Hf2Co12P7 (space group P-6), (11-20) surface, ending in Co over HfP (out of Hf2P), Co, CoP and CoP by r²SCAN -> work function 4.17 eV
LuIr3B2 (space group P6/mmm, no. 191), (0001) facet, top layer LuB2, then 3 Ir by r²SCAN -> work function 3.21 eV
Y2Ni2In (space group Cmmm, no. 65), (001) facet, top layer half a plane of Y, then Ni2In by r²SCAN -> work function 3.09 eV
ScTiCu4In2 (space group P4/mmm), (100) surface, ending in TiCu2In over ScCu2In by r²SCAN -> work function 4.59 eV
MgZrNi2Bi2 (space group I-42d, no. 122), (001) facet, top layer MgZrBi2, then 2 Ni by r²SCAN -> work function 3.60 eV
cubic perovskite ScRh3B, (111) facet, top layer ScRh3, then B by r²SCAN -> work function 4.58 eV
Al2Ti7O15 (space group C2/m, no. 12), (100) facet, top layer O, then O and Al by r²SCAN -> work function 5.16 eV
FeCoB (space group Fmmm), (001) surface, ending in Co over 2 B by r²SCAN -> work function 4.49 eV
Sc5BSe4 (space group I4/m, no. 87), (110) facet, top layer Se, then Sc by r²SCAN -> work function 3.18 eV
Ti3NiIr2GaAl2 (space group Amm2, no. 38), (011) facet, top layer TiNiAl, then Al by r²SCAN -> work function 4.51 eV
orthorhombic CuS, (100) facet, top layer CuS, then CuS by r²SCAN -> work function 5.48 eV
Nb3Au2 (space group I4/mmm, no. 139), (101) facet, top layer Au, then Nb and Au by r²SCAN -> work function 4.02 eV